First-principles data

[vdW-DF3-opt2] 2H-TaSe2 [P63/mmc]: ΔEf = -0.81 eV per atom